tetragonal calcium lutetium palladium phosphide Ca2LuPd7P3 in No. 119 by PBEsol → energy of formation -1.0 eV per atom
tetragonal ordered Zr0.5Ti0.5SnSe in No. 99, external pressure of 4 GPa by LAK → density of states within about 0.2 eV of the Fermi level 0.339 states/eV per atom
cubic TiV2Cr intermetallic in No. 225 by HISS → lowest optical phonon at the zone centre (negative if imaginary) 121.5 cm⁻¹
tetragonal ordered Cd0.5Hg0.5O in No. 122 by SevenNet-0 (machine-learned potential) → energy of formation -0.6 eV per atom